Calculated properties

We ran r2SCAN+rVV10 on a film of Fd-3m LaRu2(100) on C2/m Ni3Sn4(100) and found that its minimum interfacial distance is 2.46 angstrom. We ran r2SCAN+rVV10 on a film of R32 Ni3S2(10-11) on Fd-3m ZnGa2O4(100) and found that its minimum interfacial distance is 1.92 angstrom and its interface dipole is -0.41 eV. We ran r2SCAN+rVV10 on a film of I4/mmm MoSi2(001) on I4/m XeIF7(001) and found that its minimum interfacial distance is 1.60 angstrom and its interface dipole is -2.59 eV. When a film of P-6m2 TaN(10-10) on Fm-3m NiO(100) is calculated with r2SCAN+rVV10, the minimum interfacial distance is 1.96 angstrom and the interface dipole is 1.31 eV.